| compound | symmetry | theory | V/N [Å^3/atom] |
|---|---|---|---|
| InNiSc | P-62m | DFT (LDA) | 16.6 |
| SnTh5O12 | Pca21 | DFT-HSE06 | 14.1 |
| Mg2GeTa2O9 | R3c | DFT-HSE06 | 10.3 |
| cadmium aluminate (CdAl2O4) | Pnma | DFT-r2SCAN | 9.4 |
| GaBiO3 | Cmc21 | DFT-r2SCAN | 13.0 |
| Ga2Pt3Sb | Cmcm | r2SCAN+rVV10 | 17.9 |
| TlBa3N3 | P63/m | DFT-r2SCAN | 24.4 |
| ordered KHgSbTe2.5Se0.5 | Pmn21 | r2SCANh | 37.5 |
| WCoTe4 | P21/m | r2SCAN+rVV10 | 24.9 |
| PbCu2WO6 | Cmcm | r2SCAN+U | 13.9 |
| TaZr3N4 | Pm-3m | DFT-r2SCAN | 11.7 |
| Zn2HgSe3 | P42/mnm | DFT-r2SCAN | 26.1 |
| Bi2SnZnCs4Te2 | Pccm | DFT-HSE06 | 47.3 |
| Sn2NiLa | Cmcm | DFT-r2SCAN | 23.6 |
| MgZnIn4Ge2N8 | P-4 | r2SCANh | 13.3 |
| PtSeS | R3m | r2SCAN+D4 | 21.3 |